We ran ωB97X-D3(BJ) on gaseous HfCp2H2⁻ (doublet, anion of: bis(cyclopentadienyl)dihydridohafnium) and found that its zero-point energy is 4.875 eV. We ran r2SCAN molecular dynamics on the recoil ejection of F from the surface of Si(111), with one H on each top Si atom, then modified (H replaced by F: 5.2 per nm²) (kick along the outward normal to the F atom, which has 1 F-Si bond to the surface and is outermost, 1.15 nm² cell at 0 K, one trajectory after a recoil of 6.702 eV) and found that its magnetic moment within the F's atomic spheres (at 6.86 fs) is 0.00 μB, its magnetic moment within the F's atomic spheres (at 15.21 fs) is 0.00 μB, its magnetic moment within the F's atomic spheres (at 24.21 fs) is 0.00 μB, its magnetic moment within the F's atomic spheres (at 37.71 fs) is 0.51 μB, its magnetic moment within the F's atomic spheres (at 54.21 fs) is 0.55 μB and its magnetic moment within the F's atomic spheres (at 72.21 fs) is 0.57 μB. We ran r2SCAN ΔSCF on As on N's site next to interstitial H in wurtzite GaN [P63mc] (charge +1, atom: N with 1 H at 1.03 Å and 3 Ga at 1.97 to 1.98 Å, 1.0 Å from the defect) (remark: such values missed their lab check) and found that its core-level N 1s binding-energy shift (relative to the perfect crystal) is 1.12 eV, its initial-state part of the N 1s shift (relative to the perfect crystal) is 0.94 eV and its final-state (screening) part of the N 1s shift (relative to the perfect crystal) is 0.18 eV. When Al on N's site in free-standing monolayer h-BN is calculated with HSE (remark: the same atoms are lower as another defect; such sites, shapes and spins missed their lab check), the net spin moment (charge -1) is 1 μB, the distance from the Al atom to its nearest neighbour, B (charge -1) is 2.09 Å and the Bader charge of the Al atom (charge -1) is 1.12 e. When gaseous GeF(NH2)3⁻ (doublet, anion of: triaminofluorogermane) is calculated with ωB97X-D3(BJ) (remark: the ion is at best metastable), the Ge-F distance is 1.919 Å, the shortest Ge-N distance (center to ligand) is 1.890 Å, the longest Ge-N distance (center to ligand) is 1.979 Å, the smallest F-Ge-N angle is 91 degrees, the largest F-Ge-N angle is 174 degrees and the smallest N-Ge-N angle is 93 degrees. We ran RPBE//r2SCAN+rVV10 on the removal of one surface atom as SiF3(g) on initially bare Si0.5Ge0.5(100), with buckled dimers (p(2×2)), after adsorbing 6.5 HF per nm² (periodic surface cell, 1.23 nm² in area) (remark: not checked against measurements; a rebuilt layer, which a real surface needn't reach; an upper bound; one random arrangement of the alloy) and found that its removal energy (at the easiest site found, with any ligands taken from the surface) is 1.92 eV. When CH₂NH* → CHNH* + H* on the Al-terminated Al₃Ta(110) surface is calculated with rev-vdW-DF2 (remark: not checked against measurements), the reaction energy (each species adsorbed separately) is 0.68 eV. We ran RPBE//rev-vdW-DF2 on the breakup of a C6 chain into 2 CCC units (all species adsorbed) on the (211) face of rhodium (chain-C6: a chain of bare carbon atoms) and found that its activation barrier from the adsorbed reactant is 1.41 eV.